Ag diffusion in bulk Rh; DFT (PBEsol) (remark: the same calculation in r2SCAN missed its lab check); ΔE_sub of Ag relative to the most stable Ag state there: 0.00 eV; E(Ag_Rh + V_Rh pair) − E(most stable Ag state there): 1.85 eV